r2SCAN meta-GGA gives a silicon-on-gallium substitution next to an oxygen self-interstitial in beta-Ga<sub>2</sub>O<sub>3</sub> (charge +1, at a 4-fold site of Ga and a 3-fold site of O, Cs symmetry, local vibrational mode: the highest of 5, mainly a stretch of O-O) (remark: its lab check passed, but had no case like this) a harmonic wavenumber ν̃ of 1060 1/cm, a harmonic frequency with the defect's ²⁸Si replaced by ³⁰Si of 1059 1/cm, a harmonic vibrational frequency with ¹⁸O substituted for ¹⁶O at the defect O atom of 1033 1/cm and a harmonic LVM frequency (¹⁸O instead of ¹⁶O on one atom 1.43 Å away from the defect oxygen) of 1031 1/cm.
r2SCAN+rVV10 predicts that the band of the Si-O stretch of OH bonded to Si (mixed with the bend of OH bonded to Si; motion of the slab's own bonds; 8 modes per cell) at the reacting site before the step O-H* + MoCl5 → O-MoCl4* + HCl on (101) surface of α-cristobalite SiO<sub>2</sub> with 4.9 Q³ silanols/nm² (1.6 nm² cell) (remark: such values missed their lab check in r2SCAN+rVV10) has a harmonic band position averaged over modes with intensities as weights of 919 1/cm and a harmonic wavenumber after deuteration (H → D) of 872 1/cm.
r2SCAN+rVV10 predicts that the band of the in-plane vibration of H bonded to three Rh (the lower in wavenumber of 2 such; one mode per cell) at the reacting site before the step NMe2* + H* → HNMe2 (earlier: HNMe2 dissociates at a bond to H) on pristine Rh(111) (1.0 nm² cell) (remark: such values missed their lab check in r2SCAN+rVV10) has a band position (harmonic approximation) of 731 1/cm and a harmonic wavenumber after deuteration (H → D) of 517 1/cm.
rev-vdW-DF2 predicts that the band of the symmetric Ir-N stretch of N bonded to two C and two Ir (mixed with the motion of the slab's own bonds; one mode per cell) at the reacting site before the step NMe2* + H* → HNMe2 (earlier: HNMe2 dissociates at a bond to H) on bare Ir(111) (1.0 nm² cell) (remark: such values missed their lab check in r2SCAN+rVV10) has a band position (harmonic approximation) of 306 1/cm.